Calculated properties

Compound	Space group	System	Theory	Result
Fe3AuO	Cmcm	N substituting for O, 1 in 6	PBEsol+DMFT	largest screened d-shell local moment in the paramagnetic phase 2.851 μ_B; instantaneous d-shell moment (maximum over sites) 3.002 μ_B
Mg₄FePt₅Pd₄	No. 8	intermediate pair	PBEsol+DMFT	largest screened d-shell local moment in the paramagnetic phase 2.765 μ_B; instantaneous d-shell moment (maximum over sites) 2.897 μ_B
Sr₃TaTi₂O₉	No. 164	-	PBEsol+DMFT	largest screened d-shell local moment in the paramagnetic phase 0.166 μ_B; instantaneous d-shell moment (maximum over sites) 1.247 μ_B
RuPt2Ni2Al5	P4mm	-	PBEsol+DMFT	largest screened d-shell local moment in the paramagnetic phase 0.047 μ_B; instantaneous d-shell moment (maximum over sites) 1.341 μ_B; QP mass enhancement 1.097